## K₂LiCoH₆ (P3̄m1)
r2SCAN meta-GGA results
bulk modulus: 20 GPa

## Ca₂Mn₂Si₄O₁₁(OH)₄·2H₂O (C2)
r2SCAN+U results
bulk modulus: 79 GPa

## ZrNb₃In₂C₂ (P3m1)
r2SCAN meta-GGA results
bulk modulus: 160 GPa

## AgAuAl2O4 (P-6m2)
r2SCAN meta-GGA results
bulk modulus: 184 GPa

## SrGaSn (P63/mmc)
r2SCAN meta-GGA results
bulk modulus: 43 GPa

## Zr₄C₂SbS (P6̄m2)
r2SCAN meta-GGA results
bulk modulus: 156 GPa

## FeRh₄CuAl₂ (P4/mmm)
r2SCAN meta-GGA results
bulk modulus: 215 GPa

## Sr₃MgMn₂O₇ (Pmm2)
r2SCAN+U results
bulk modulus: 122 GPa

## Ca2Cu3Al (P63/mmc)
r2SCAN meta-GGA results
bulk modulus: 66 GPa

## CaNi₃CuB (P6/mmm)
r2SCAN meta-GGA results
bulk modulus: 138 GPa

## Nb₂Cr₃Si (R3̄m)
r2SCAN meta-GGA results
bulk modulus: 238 GPa

## CaAu₂In (Fm3̄m)
r2SCAN meta-GGA results
bulk modulus: 72 GPa

## FePd₃Cu (Cmcm)
r2SCAN meta-GGA results
bulk modulus: 178 GPa

## MoCrIr2 (Pmm2)
r2SCAN meta-GGA results
bulk modulus: 281 GPa

## MnGa₄ (Im3̄m)
r2SCAN meta-GGA results
bulk modulus: 89 GPa

## Hf₆FeGa₂ (P6̄2m)
r2SCAN meta-GGA results
bulk modulus: 119 GPa

## HfZrO (P3m1)
r2SCAN meta-GGA results
bulk modulus: 180 GPa

## Ta₃W₂Mo₃ (Immm)
r2SCAN meta-GGA results
bulk modulus: 260 GPa

## YPt₅As (P4/mmm)
r2SCAN meta-GGA results
bulk modulus: 192 GPa

## TiNi4Al3 (P4/mmm)
r2SCAN meta-GGA results
bulk modulus: 177 GPa

## Ta2MnAl3 (R-3m)
r2SCAN meta-GGA results
bulk modulus: 161 GPa

## MgCdSe₂ (I4̄2d)
r2SCAN+rVV10 results
bulk modulus: 52 GPa

## Sr₁₃Ir₂ (P1̄)
r2SCAN meta-GGA results
bulk modulus: 13 GPa

## Y₄IrCu₃ (Pmm2)
r2SCAN meta-GGA results
bulk modulus: 80 GPa